Simulation summary

La2Co2Ge2N [C2/m, No. 12] | SevenNet-0 (machine-learned potential) | E_form: -0.81 eV atom⁻¹
cesium copper manganese chloride Cs2CuMnCl6 [I4/mmm, No. 139] | GGA-PBEsol | E_form: -1.39 eV atom⁻¹
K2N2F [C2/m, No. 12] | BLYP | E_form: -1.37 eV atom⁻¹
NiSiSe [Pca21, No. 29] | BEEF-vdW (remark: doubtful: it includes the strain energy of another functional's geometry) | E_form: -0.24 eV atom⁻¹
Ni-Au-Sn compound NiAuSn4 [P21/c, No. 14] | GAM (remark: doubtful: it includes the strain energy of another functional's geometry) | E_form: 0.12 eV atom⁻¹
Fe-Pt-Pd compound Fe9PtPd2 [P-3m1, No. 164] | GGA-PBEsol | E_form: 0.06 eV atom⁻¹
TaPt2Se2S3Te [Cm] | r2SCAN+D3(BJ) | E_form: -0.57 eV atom⁻¹
Si4CGe3 [I-42m, No. 121] | HSE (remark: doubtful: it includes the strain energy of another functional's geometry) | E_form: 0.12 eV atom⁻¹